monoclinic ordered In$_{0.75}$Ga$_{0.25}$Se$_{0.5}$S$_{0.5}$ (space group Pm, No. 6), S-site As (As$_{\mathrm{S}}$) (site 1 of 4), 1 in 8 | LDA | calculated HOMO-LUMO gap: 0.000 eV
Pb3CdSSe3 (space group P1), Ga substituting for Cd, 1 in 4 | rev-vdW-DF2 | calculated HOMO-LUMO gap: 0.000 eV
Ge2N2O (space group Cm), Ag substituting for Ge, 1 in 12 | DD-RSH-CAM | calculated HOMO-LUMO gap: 2.761 eV | net spin magnetic moment per cell: 1 Bohr magnetons | highest spin moment of any atom: 0.554 Bohr magnetons
γ-InSe (space group R3m), Ir substituting for Se (site 1 of 2), 25% Ir | r2SCAN+D3(BJ) | calculated HOMO-LUMO gap: 0.000 eV
triclinic ordered In$_{0.5}$Ga$_{0.5}$Se$_{0.875}$Te$_{0.125}$ (space group P1, No. 1) | rVV10 | calculated HOMO-LUMO gap: 0.031 eV
rhombohedral lanthanum cobalt oxide LaCoO$_3$ (space group R-3c, No. 167), neutral Li interstitial defect (Li$_{\mathrm{i}}$), 40-atom cell | r2SCAN+rVV10 (remark: doubtful: the moment doesn't fit the electron count, so bands are partly filled on this k-mesh) | calculated HOMO-LUMO gap: 0.000 eV
triclinic In$_7$PAs$_4$Sb$_2$ (space group P1, No. 1), neutral As antisite on the In site (As$_{\mathrm{In}}$) (site 4 of 7), 28-atom cell | r2SCAN | calculated HOMO-LUMO gap: 0.017 eV
orthorhombic Cu$_2$SiS$_3$ (space group Cmc2$_1$, No. 36), Si-site vanadium, 1 in 6 | evGW@r2SCAN | calculated HOMO-LUMO gap: 1.184 eV